Calculated properties

In the lab, CdSe (P63mc) shows a shear modulus of 15.3 GPa and a Young's modulus of 50 GPa. We ran r²SCAN+rVV10 on B1 CdSe and found that its elastic shear modulus is 35 GPa and its modulus of elasticity is 92 GPa. We ran RPA, on RPBE's structures on the (010) surface of TiAlSi (Cmcm) (sites: 1) and found that its H adsorption energy (RPA) is 0.19 eV. When interstitial hydrogen (Hᵢ) in AlO₄Ta (#60) is calculated with r²SCAN (remark: may include the filling of a band), the binding energy of an extra hydrogen atom to the host lattice is -1.58 eV. When interstitial hydrogen (Hᵢ) in Ba₃Ge₂In₃O₁₄Ta (#143) is calculated with r²SCAN, against HSE06's band edges, the defect donor level below the conduction band edge is 0.59 eV, the acceptor ionization energy is 3.79 eV, the deepest defect level measured from the nearest band edge is 0.59 eV and the H⁺ interstitial formation energy at the top of the valence band (chemical potential from H₂ gas) is -2.20 eV. When the (1 1 4) Mg₂P₂SnTe surface (#119) is calculated with r²SCAN+rVV10, the specific surface energy is 0.7 J m⁻². When Be₃O₄Sr (#182) is calculated with r²SCAN, the bulk modulus K is 148 GPa. When O₁₆P₄PbSn₃ (#4) is calculated with r²SCAN, the energy gain on self-trapping of an excess electron is 1.31 eV, the self-trapped electron level depth is 3.19 eV and the Sn-site electron polaron level below the conduction band edge is 3.19 eV. In experiments on I3Zr (P63/mcm), the density is 5.18 g/cm³ (hexagonal). When I₃Zr (#193) is calculated with r²SCAN+D3, the ρ_calc is 5.12 g cm⁻³ and the energy relative to the most stable decomposition products is 6 meV atom⁻¹. When IrO₁₆Sc₃V₄ (#3) is calculated with r²SCAN+U, the ΔE_f is -2.7 eV per atom. We ran r²SCAN on the (0001) BeCO₂Sc₂ surface (#186) (remark: may be polar) and found that its specific surface energy is 1.2 J m⁻². When Cd7GaSi7BAs12P4 (P1) is calculated with B3LYP, the ρ_calc is 4.62 g cm⁻³ and the energy relative to the most stable decomposition products is 80 meV atom⁻¹. We ran HSEsol on Ag₁₄Ga₇In₆IrO₂₈ (#147) and found that its atomic volume is 13 Å³ per atom. We ran r²SCAN on the (0 0 1) Co₂Ni₂Pt₅ surface (#12) and found that its r²SCAN adsorption energy E_ads of molecularly adsorbed H₂O is -0.27 eV. When BiNd₂Pr₃Pt₂ (#33) is calculated with r²SCAN, the atomic volume is 30 Å³ per atom. We ran r²SCAN on the (1 0 1) kyanite-type Al₂GeO₅ surface and found that its specific surface energy is 1.4 J m⁻². We ran r²SCAN on MgZr12Al3 (P-6m2) and found that its elastic shear modulus is 43 GPa and its modulus of elasticity is 112 GPa. We ran r²SCAN+U on CaPbFeGaO5 (P212121) and found that its bulk modulus K is 108 GPa. We ran r²SCAN on MoNiPS₂ (#156) (remark: the magnetic order is undecided) and found that its maximum local moment m_max is 0.15 Bohr magnetons, its magnetisation μ_0M is 0.06 T, its abs(P(E_F)) is 23 % and its energy of the lowest non-ferromagnetic order relative to the ferromagnetic state is 0.0 meV per magnetic atom. We ran r²SCAN on the (101) surface of Tl3VO4 (Imm2) and found that its specific surface energy is 0.3 J m⁻². When Ba₂Bi₃Ca₃ (#193) is calculated with r²SCAN+rVV10, the ΔE_f is -1.0 eV per atom. When Al₈F₄₈InNa₆Rb₁₇ (#225) is calculated with HSE06, the calculated E_g (with SOC) is 4.92 eV. When a neutral tellurium monovacancy (VTe) in HgNa₂Po₂Sr₂Te (#166) is calculated with r²SCAN+rVV10, the vacancy-induced Δμ_tot is 0.00 Bohr magnetons. We ran r²SCAN on the (1 0 1) IrNi₃Pt₄Ta₄ surface (#6) (no spin) and found that its specific surface energy is 2.0 J m⁻². When CaIr2B2 (Fddd) is calculated with r²SCAN+rVV10, the elastic shear modulus is 65 GPa and the modulus of elasticity is 175 GPa. We ran r²SCAN on AuCaCoPt₄Sn (#123) and found that its atomic volume is 17 Å³ per atom. We ran PBEsol on Hf₁₁N₁₂ (#164) and found that its atomic volume is 12 Å³ per atom. When the (0001) surface of BaNi4O8 (R-3m) is calculated with r²SCAN, the valence band maximum below the vacuum level is 2.1 eV. When Cd2TeSe (P-4m2) is calculated with HSE06, the ΔE_f is -0.7 eV per atom. When RhVO4 (I41md) is calculated with HSE06, the calculated minimum direct energy gap is 1.49 eV, the ρ_calc is 6.03 g cm⁻³ and the energy relative to the most stable decomposition products is 94 meV atom⁻¹. When Bi₃O₅Rb (#14) is calculated with r²SCAN, the elastic shear modulus is 15 GPa and the modulus of elasticity is 37 GPa. When the (101̄4) CTa₂ surface (#166) is calculated with r²SCAN, the specific surface energy is 2.9 J m⁻². We ran r²SCAN on Be₂NdPt₃ (#191) and found that its bulk modulus K is 173 GPa.